Simulation summary

r2SCAN meta-GGA gives the (100) facet of FrAsSe3 (#4) (4.9 Å thin film) a mean nearest-neighbour distance of 2.540 Å, a film thickness t from the outermost nuclear positions of 4.268 Å and a smallest interatomic separation of 2.221 Å.